TiPtCu2 [P4/mmm] by SevenNet-l3i5 (machine-learned potential) => bulk modulus 144 GPa
K3TaS2Se2 [Fmm2] by DFT (PBEsol) (remark: without LO-TO splitting) => top optical phonon 425 cm-1
Ga2Al2PSb3 [Fmm2] by PET-OMat-S (machine-learned potential) => bulk modulus 53 GPa
MgB2GeN4 [I-42m], +2.4% uniaxial strain along [100] by DFT-LDA => computed band gap 3.06 eV
NbTaIn2O8 [P2], under biaxial strain of -1.5% in the (010) plane by r2SCAN meta-GGA => energy relative to the unstrained cell 5.159 meV/atom, mean in-plane stress, positive in tension -4.569 GPa
Zn6AuCa2 [P-3m1] by DFT (PBEsol) => elastic constant C11 95.66 GPa, elastic constant C12 47.95 GPa, elastic constant C13 62.40 GPa, elastic constant C33 92.81 GPa, elastic constant C44 20.53 GPa
CsK2BiF6 [R3] by HSE06 hybrid DFT => computed band gap 6.25 eV
Pd5CdSe [P4/mmm] by HSE06 hybrid DFT (remark: doubtful: it includes the strain energy of another functional's geometry) => energy of formation -0.46 eV/atom